Calculated properties

TiCoSi (P-62m) by DFT-PBEsol => volume per atom 12.6 Å3/atom
La3Pt3InGaSn (Pm) by HSE12s => volume per atom 23.1 Å3/atom
ordered PbSe0.5Te0.5 (C2/m) by DFT-r2SCAN => volume per atom 32.1 Å3/atom
Ga8Al4AsPSb10 (Cm) by DFT-r2SCAN => volume per atom 27.8 Å3/atom
BaPtSn3 (Fmm2) by MS-PBEl => volume per atom 26.9 Å3/atom
Lu2Ni2Sn (P4/mbm) by DFT-r2SCAN => volume per atom 18.5 Å3/atom
Cu4ZnHgSn2Se6Te2 (Cm) by DFT-r2SCAN => volume per atom 25.3 Å3/atom
K2NbBr2I4 (C2/m) by DFT-r2SCAN => volume per atom 37.8 Å3/atom
AlCu3Ti2W10 (Fmm2) by DFT-PBEsol => volume per atom 14.8 Å3/atom
BaIrRhB2 (I-4m2) by DFT-r2SCAN => volume per atom 17.6 Å3/atom
BaO8RuV2 (P-3m1) by DFT-r2SCAN => volume per atom 15.6 Å3/atom
InS6Sb3 (P21/m) by PET-OMAD-S+D3(BJ) (machine-learned potential) => volume per atom 22.4 Å3/atom
ordered Ba2PdTe0.75S0.25 (C2/m) by PET-OMAD-S+D3(BJ) (machine-learned potential) => volume per atom 34.9 Å3/atom
FePt3Ga (C2/c) by SevenNet-0 (machine-learned potential) => volume per atom 14.8 Å3/atom
ordered Zr0.5Ti0.5O2 (P-421m) by LDA+U => volume per atom 11.4 Å3/atom
Se2V (C2/m) by rev-vdW-DF2 => volume per atom 19.3 Å3/atom
TiNb4 (C2/m) by PET-OMAD-S (machine-learned potential) => volume per atom 17.3 Å3/atom
SrNiAl2 (Cmcm) by DFT-r2SCAN => volume per atom 20.9 Å3/atom
ordered InP0.2As0.2Sb0.6 (Imm2) by DFT-r2SCAN => volume per atom 31.8 Å3/atom
ordered Sn0.5Ge0.5Se0.875S0.125 (P1) by r²SCAN+rVV10 => volume per atom 25.2 Å3/atom
ordered Nb2CSi0.5Ge0.5 (P-6m2) by DFT-PBEsol => volume per atom 13.9 Å3/atom
C2Mo3N2Ta (P-6m2) by DFT-r2SCAN => volume per atom 10.4 Å3/atom
Ti3In (Fm-3m) by PET-OMat-S (machine-learned potential) => volume per atom 18.3 Å3/atom
AsCoFePPd2 (I212121) by DFT-r2SCAN => volume per atom 13.2 Å3/atom
Ni2S3Ta (P21/m) by r²SCAN+D3(BJ) => volume per atom 16.8 Å3/atom
CsNbTe4Tl2 (I-42m) by SevenNet-l3i5 (machine-learned potential) => volume per atom 43.1 Å3/atom
Al2Ga3N6Sc (P2) by MACE-MPA-0 (machine-learned potential) => volume per atom 11.8 Å3/atom
Mg2N4SiTi (Pmn21) by PET-OMat-S+D3(BJ) (machine-learned potential) => volume per atom 11.4 Å3/atom
MgZr3 (R-3m) by DFT-PBEsol => volume per atom 22.4 Å3/atom
Sc5Al3Ir4Co2Ni2 (Pm) by DFT-PBEsol => volume per atom 14.5 Å3/atom
ordered Sr0.5Ca0.5S2 (P4/nbm) by SevenNet-l3i5 (machine-learned potential) => volume per atom 22.6 Å3/atom
AlAs2Ga4N3 (P1) by PET-OMat-S+D3(BJ) (machine-learned potential) => volume per atom 15.0 Å3/atom